tetragonal CaNi₄Si₆ (I4̄2m, No. 121), (001) slab, 12.6 Å thin film; r²SCAN; surface energy: 1.17 J/m²
tetragonal ScTiSi (P4/nmm, No. 129), (001) slab, 7.2 Å thin film; r²SCAN+rVV10 (remark: doubtful: it includes the strain energy of another functional's geometry); surface energy: 1.21 J/m²
rhombohedral ZnWF₆ (R3̄, No. 148), W-site Fe, sublattice concentration 1/4; r²SCAN; lattice constant a: 5.094 Å; lattice constant c: 13.96 Å; mean distance from the doped site to its 6 nearest neighbours: 1.951 Å; change in volume per atom: 1.439 %
monoclinic Sr₂HfBiO₆ (P2₁/c, No. 14), (010) slab, 6.0 Å thin film; r²SCAN+rVV10 (remark: doubtful: a missing or small moment may come from starting with too little spin, or none); density of states within about 0.2 eV of the Fermi level: 0.378 states/eV per atom
monoclinic Hf₅CrN₆ (P2/m, No. 10), neutral Hf vacancy (site 1 of 3), vs. pure elements, 24 atoms/cell; r²SCAN; defect formation energy: 1.76 eV
orthorhombic Ag₃PS₄ (Pmn2₁, No. 31), Ag-site Zr (site 1 of 2), sublattice concentration 1/12; r²SCAN+rVV10; net spin moment of the cell: 1 μB; largest spin moment on one atom: 0.270 μB
tetragonal ZrAu (P4/mmm, No. 123), Au-site Li, sublattice concentration 1/16; r²SCAN+SOC; density of states within about 0.4 eV of the Fermi level: 0.956 states/eV per atom
tetragonal IrRh₄In₅ (P4/mmm, No. 123); HSE06; density of states within about 0.2 eV of the Fermi level: 0.269 states/eV per atom
hexagonal Nb₂W₅C₇ (P6̄m2, No. 187), C-site N (site 2 of 4), 3.57% N doping; r²SCAN+SOC; density of states within about 0.4 eV of the Fermi level: 0.296 states/eV per atom
trigonal ordered Hf₀.₅Zr₀.₂₅Ti₀.₂₅N (P3m1, No. 156), N-site S (next to 6 Hf), sublattice concentration 1/16; TM; density of states within about 0.4 eV of the Fermi level: 0.310 states/eV per atom
triclinic ordered PbZnSe₁.₆Te₀.₄ (P1, No. 1), Se-site As (site 8 of 8), sublattice concentration 1/16; HSE06 (remark: doubtful: it includes the strain energy of another functional's geometry); substitution energy: 1.96 eV
orthorhombic Ta₅MoSi₈ (Amm2, No. 38); rMS-RPBEl; density of states within about 0.4 eV of the Fermi level: 0.423 states/eV per atom
orthorhombic CoNi₂ (Immm, No. 71), (001) slab, 14.7 Å thin film; HSE06 (remark: doubtful: the cells may be in different spin or electronic states, so their differences needn't come from the stated change); net moment: 1.19 μB per atom
Hf₂ZnIn, (110) thin film, slab thickness of about 8 Å; HSE06; theoretical band gap: 0.00 eV
RuIr₂Co, (100) thin film, t_film ≈ 8 Å, surface ∥ parent {110}_tet; HISS; density of states within about 0.2 eV of the Fermi level: 0.425 states/eV per atom; spin polarisation near the Fermi level: -28.93 %; largest spin moment on one atom: 2.379 μB
CeSn3S8 (Pm-3m); LDA (remark: doubtful: it includes the strain energy of another functional's geometry); energy of formation: -0.47 eV per atom
Mg2CdZn5O8 (P3m1), neutral Cd vacancy, 64-atom cell; DD-r²SCANH; theoretical gap between filled and empty levels: 0.000 eV; net spin moment of the cell: 2 μB; largest spin moment on one atom: 0.783 μB
hexagonal NbSe₂ (P6₃/mmc, No. 194), Se-site Sb (site 2 of 2), sublattice concentration 1/32; r²SCAN+D3(BJ)-ATM+SOC (remark: doubtful: the cells may differ in a second way, such as a distortion that only some of them made, so their differences needn't come from the stated change); substitution energy: 2.00 eV
rhombohedral SrSnS₃ (R3̄, No. 148); GGA-PBEsol; bulk modulus: 55 GPa
Ag2GaSnSe4 (I-4), neutral Ga-on-Sn antisite, 40-atom cell; optB88-vdW; density of states within about 0.4 eV of the Fermi level: 0.254 states/eV per atom
triclinic Ba₂Sr₂Ge₂AsSe₇ (P1, No. 1), middle pair; HSE06; theoretical widest gap near the Fermi level: 1.397 eV; theoretical gap between filled and empty levels: 1.397 eV
K₂Li₂SnTe₄, (110) thin film, ca. 9 Å thick, in the ordered crystal's own setting; N12-SX; ionization potential: 5.86 eV
beta-Sr₂SiO₄, Si-site Be, sublattice concentration 1/4; TASK; net spin moment of the cell: 2.001 μB; largest spin moment on one atom: 0.593 μB
tetragonal Mg₄IrCu (P4/mmm, No. 123); r²SCAN-L; density of states within about 0.2 eV of the Fermi level: 0.305 states/eV per atom
rhombohedral TiBi₂FeO₆ (R3, No. 146), neutral Bi vacancy (site 2 of 2), 30-atom host supercell; TM (remark: doubtful); net spin moment of the cell: 1 μB; largest spin moment on one atom: 1.032 μB
Ca2LaBiO6 (R-3); GGA-PBEsol; elastic constant C13: 65.81 GPa; elastic constant C33: 152.8 GPa; elastic constant C44: 55.59 GPa; Poisson's ratio (Hill average): 0.285
tetragonal PdCuZnAl (P4mm, No. 99); MACE-MPA-0 (machine-learned potential); elastic constant C44: 74.58 GPa; Poisson's ratio (Hill average): 0.357
monoclinic Nb₂WS₆ (C2/m, No. 12), isolated sheet, 2L; r²SCAN+rVV10+SOC; work function: 5.74 eV
tetragonal RuRh₂NiAl₄ (P4mm, No. 99), (110) slab, 6.3 Å thin film; r²SCAN+rVV10; density of states within about 0.2 eV of the Fermi level: 0.408 states/eV per atom
Cd6SSe2Te3 (Cm), Mg substituting for Cd (site 5 of 6), 1 in 18; HSE06; theoretical widest gap near the Fermi level: 1.275 eV; theoretical gap between filled and empty levels: 1.275 eV
AuAgIn, (001) thin film, about 9 Å thick, with nickel in place of the outermost gold; mBEEF; work function: 4.47 eV
orthorhombic Ca₃SiO (Imma, No. 74), Ca-site Ir (10-fold site), sublattice concentration 1/18; HSEsol; theoretical gap between filled and empty levels: 0.000 eV